DFT results

- transition state in the aqueous cleavage of the Ti-N bond of TiF3-NH2 (a cluster model of the oxidised surface of a nitride of Ti) by OH⁻, 3 further explicit waters, etchant at 1 mol/L, hydrolysis; at this point: Ti-N breaks: ωB97M-V/SMD//B3LYP-D4 Ti-N Wiberg bond order (bond to the leaving group) 0.07, intrinsic atomic orbital charge on the central Ti 1.48 e, intrinsic atomic orbital charge on the leaving N -0.85 e